Calculated properties

bare Ir(111) surface, surface Ir atom (bonded to 9 Ir, and to Ti of the adsorbate; 0.1 Å above the adsorbate-free surface's top heavy atom; one of 3 alike) beside the adsorbed product of the step TiCl3* → TiCl2* + Cl* (earlier: TiCl4 dissociates at its bond to Cl), surface concentration Γ = 0.98 nm⁻² | PBEsol ΔSCF on r2SCAN+rVV10 geometries (remark: its lab check passed, but had no case like this; the product may have lower forms) | E_B(Ir 4f7/2) (E_F = 0, calibrated to one experimental line) 60.48 eV | Ir 4f7/2 CLS relative to the substrate component -0.32 eV